Ag1 Ga2 Li1 S4 [I$\bar{4}$2m], biaxial ε$_{∥}$ = -1.2%, (001) plane / DFT-r2SCAN / elastic strain energy 1.701 meV atom⁻¹ / avg. in-plane stress (+ = tension) -1.128 GPa
B3N2P [I-4m2], +4.5% uniaxial strain along [100], other dimensions held / AM05 / elastic strain energy 26.31 meV atom⁻¹ / stress along the uniaxial loading direction (positive for tension) 23.60 GPa
Ba2BiNbO6 [C2/m], +1.6% uniaxial strain along [001], other dimensions held / MACE-MPA-0+D3(BJ) (machine-learned potential) / elastic strain energy 2.809 meV atom⁻¹ / stress along the uniaxial loading direction (positive for tension) 3.437 GPa
Bi2 S2 Se1 [R$\bar{3}$m], ε_[1$\bar{1}$00] = +0.8%, uniaxial / PET-OMat-S+D3(BJ) (machine-learned potential) / elastic strain energy 0.289 meV atom⁻¹ / stress along the uniaxial loading direction (positive for tension) 0.445 GPa